harmonic transition-state theory on optB88-vdW//rev-vdW-DF2 gives the reaction Zn(C2H5)* + RuCl4* → Zn(C2H5)Cl* + RuCl3* on Ru(0001) (remark: the same calculation in rev-vdW-DF2 missed its lab check on barriers; DFT didn't follow the whole path; a reactant or product has no intact minimum) a log10 of the forward rate constant in s⁻¹ at 200 °C, per site at unit coverages of -16.2, a log10 of the forward rate constant in s⁻¹ at 300 °C, per site at unit coverages of -11.0 and a log10 of the forward rate constant in s⁻¹ at 400 °C, per site at unit coverages of -7.4.

harmonic transition-state theory on rev-vdW-DF2 gives the reaction SiHF2* → SiF2* + H* on Rh(211) (remark: this method missed its lab check on barriers; the saddle is mainly another motion than the bond's breaking) a log10 of the rate constant of the forward reaction in s⁻¹ at 200 °C of 12.0, a log10 of the rate constant of the forward reaction in s⁻¹ at 300 °C of 12.0, a log10 of the rate constant of the forward reaction in s⁻¹ at 400 °C of 12.0 and a log10 of the site-normalized backward rate constant in s⁻¹ at unit coverages, 300 °C of 0.8.

harmonic transition-state theory on RPBE//rev-vdW-DF2 predicts that the reaction Mo((CH3)3CN)2Cl2* + SiH3* → Mo((CH3)3CN)2Cl* + SiH3Cl* on Mo(110) (remark: only an estimate, as no saddle converged) has a log10 of the forward rate constant in s⁻¹ at 200 °C, per site at unit coverages of -1.5, a log10 of the forward rate constant in s⁻¹ at 300 °C, per site at unit coverages of 0.8, a log10 of the forward rate constant in s⁻¹ at 400 °C, per site at unit coverages of 2.5 and a log10 of the site-normalized backward rate constant in s⁻¹ at unit coverages, 300 °C of 5.9.